{"formula": "HfFeZn2", "sg": "Fm-3m", "xc": "DFT-r2SCAN", "volume [Å³ per atom]": 15.2}
{"formula": "monoclinic Hf4S5", "sg": "Cm, no. 8", "case": "NM calculation", "xc": "r²SCAN+rVV10", "volume [Å³ per atom]": 18.4}
{"formula": "orthorhombic BaHfAg4", "sg": "Cmmm, no. 65", "xc": "DFT-r2SCAN", "volume [Å³ per atom]": 24.6}
{"formula": "trigonal MnVWTe6", "sg": "P3m1, no. 156", "xc": "DFT-r2SCAN", "volume [Å³ per atom]": 27.8}